First-principles data

Mg substituting for Al at the Σ3 (112)[1-10] symmetric tilt grain boundary in CsCl-type NiAl, 1.24 solute atoms per nm² by DFT-PBEsol (remark: not checked against measurements) => E_seg at the most stable site vs. the same site type in bulk NiAl (negative if bound) -0.10 eV